{"compound": "double perovskite NbAlCa2O6", "method": "r2SCAN meta-GGA", "D_calc [g/cm3]": 4.44, "signed distance to the hull of all other phases (positive above) [meV/atom]": -26, "atomisation energy per atom [eV/atom]": 6.41}
{"compound": "NaInBr2", "space_group": "P4/mmm", "method": "r2SCAN+rVV10", "total magnetic moment per atom [μB per atom]": 0.0}
{"compound": "LiCa2LuSe4", "space_group": "Cmmm", "method": "r2SCAN+rVV10", "min. optical phonon freq. [cm⁻¹]": 75, "highest optical phonon frequency for q → 0 including the nonanalytic term [cm⁻¹]": 292, "Li vibrational wavenumber (in phase with its own images) [cm⁻¹]": 155}
{"compound": "LuAuAl", "space_group": "Pnma", "method": "r2SCAN meta-GGA", "volume [Å^3/atom]": 20}